First-principles data

At the transition-state theory on rev-vdW-DF2//r2SCAN+rVV10 (no better than guessing on published processes) level, the initial uptake of bis(ethylcyclopentadienyl)ruthenium after the inhibitor chlorotrimethylsilane (100 Pa; a layer with a one-molecule gap in each cell wherever it stays) on clean Ru(0001) vs. SiOCH modelled as methylated a-SiO₂ with 2.8 Si-CH₃/nm² and 1.4 OH/nm² (precursor pressure of 10 Pa) (remark: this method missed its lab check on sticking probabilities; first steps on ideal surfaces, not a film's selectivity; one patch of a glass that a learned potential made; the limits are for a further step that takes 1 s or no time; the slab may have a lower form; this approach missed its lab check on selectivity; uptake on Ru(0001) may be too high; uptake on SiOCH may be too high) shows a lower bound on log10(r_uptake on Ru(0001) / r_uptake on SiOCH) at 150 °C of 19.1 and an upper estimate of log10 of the uptake rate on Ru(0001) relative to SiOCH at 150 °C of 22.0.